First-principles data

GaTa5Si3 in Pnma, (101)-oriented surface by r2SCAN -> specific surface energy 2.04 J m-2
Ga3Ir4Mn in Im-3m, (110)-oriented surface by r2SCAN -> specific surface energy 1.77 J m-2
ScHf3N4Te2 in P-3m1, (0001) surface by PBEsol -> specific surface energy 0.61 J m-2
Ga2Ca3Te2O12 in P1, (01-1)-oriented surface by r2SCAN -> specific surface energy 1.03 J m-2
AlCd2AgS4 in I-42m, (110)-oriented surface by r2SCAN -> specific surface energy 0.52 J m-2
NbSrON in P6_3mc, (10-11)-oriented surface by r2SCAN (remark: may be polar) -> specific surface energy 1.19 J m-2
LaOsSiH2 in P63/mmc, (11-24) surface by PBEsol -> specific surface energy 1.35 J m-2
GaSiSe in P63mc, (10-15) surface by r2SCAN+D4 (remark: may be polar) -> specific surface energy 0.97 J m-2